First-principles data

Within r²SCAN+rVV10, the reaction HexSH → C6H13S* + H* (by C-H scission; HexSH = hexanethiol) on clean (110) facet of W (supercell area of 1.13 nm²) is found to have a dTS(C–H) of the bond cleaved in the reaction of 1.62 angstrom and a TS imaginary frequency (lower bound) of 1024 cm⁻¹.
Within r²SCAN+rVV10, the reaction Ru(dmpd)2 → C14H21Ru* + H* (by C-H scission; Ru(dmpd)2 = bis(2,4-dimethylpentadienyl)ruthenium) on clean (110) facet of Mo (supercell area of 1.12 nm²) is found to have a dTS(C–H) of the bond cleaved in the reaction of 1.53 angstrom, a TS imaginary frequency (lower bound) of 1000 cm⁻¹ and a ZPE correction to the transition-state energy, relative to the separated reactants of -0.45 eV.
Within r²SCAN+rVV10, the reaction aniline → C6H6N* + H* (by C-H scission) on clean (110) facet of Cu (supercell area of 1.08 nm²) is found to have a dTS(C–H) of the bond cleaved in the reaction of 1.74 angstrom and a TS imaginary frequency (lower bound) of 1064 cm⁻¹.
Within r²SCAN+rVV10, the reaction Hacac → C5H7O2* + H* (by C-H scission, with further changes of bonds; Hacac = acetylacetone (enol)) on bare Pt(111) (1.07 nm² cell) (remark: its electronic state is in doubt) is found to have a dTS(C–H) of the bond cleaved in the reaction of 1.41 angstrom and a TS imaginary frequency (lower bound) of 823 cm⁻¹.